DFT results

compound, space group, theory, result
intermetallic LaTiSn3, P63/mmc, DFT-r2SCAN, colour parameter L* 81; a* coordinate in CIELAB color space -2; CIELAB yellow-blue coordinate b* 4; chroma C* 5
Ba2MgAu3Ge4 (barium magnesium gold germanide), P-4m2, DFT-r2SCAN, optical absorption per unit volume of a small spherical particle in water between 400 and 700 nm 19 μm²/μm³; optical absorption per unit volume of a small spherical particle in water between 700 and 1350 nm 7.7 μm²/μm³
monoclinic silver carbonate, -, r²SCAN+SOC, valence-band spin splitting 0.00 meV; VB spin-splitting coefficient α 0.00 eV Å; spin splitting Δ_CB 0.00 meV; CB spin-splitting coefficient α 0.00 eV Å
intermetallic Pd5Au2In, I4/mmm, DFT-r2SCAN, interband ε_2 averaged over 800–2500 nm 54
Cs2MgVF6 (cesium magnesium vanadium fluoride), Fm-3m, r²SCAN+SOC, vanadium orbital moment m_orb for S ∥ a -0.027 μ_B
intermetallic HfMnFe, Imma, DFT-r2SCAN, magnetic moment 1.12 μ_B/atom
Au6Zn2In, C2/m, DFT-r2SCAN, cell volume per atom 17.5 Å3/atom
K4PuO6 (potassium plutonium oxide), R-3c, DFT-r2SCAN, average volume of potassium atoms by Bader partitioning 20.1 Å³; average volume of plutonium atoms by Bader partitioning 12.2 Å³; average volume of oxygen atoms by Bader partitioning 17.3 Å³
Tl2CrNpO8 (thallium chromium neptunium oxide), Cmmm, r²SCAN shifted to the HSE06 gap, calculated energy difference ΔE (absorption onset minus band gap) 0.56 eV; direct absorption onset at α = 10 μm⁻¹ 3.52 eV; direct-transition absorption coefficient α(589 nm) 0.00 per μm; photovoltaic efficiency limit of a 0.5 μm film from direct optical transitions 5.5 %
RbLiPbO2, C2/m, r²SCAN+rVV10, Li quadrupolar coupling magnitude 0.147 MHz; frequency of the uppermost Li NQR line 0.078 MHz; electric field gradient (EFG) V_zz at lead nuclei -51.1 ×10²¹ V/m²; asymmetry parameter of the electric field gradient at Pb 0.22
intermetallic NaCaNi, P-3m1, DFT-r2SCAN, average QTAIM charge of Na 0.31 e; average QTAIM charge of Ca 0.84 e; average QTAIM charge of Ni -1.15 e
Bi2ClEuO4, P4/mmm, DFT-r2SCAN, maximum integrated spin magnetization within an atomic sphere 6.00 μ_B